Computed values

CuAu-type NiPt by PBEsol (remark: without LO-TO splitting) -> highest Γ-point phonon frequency 248 1/cm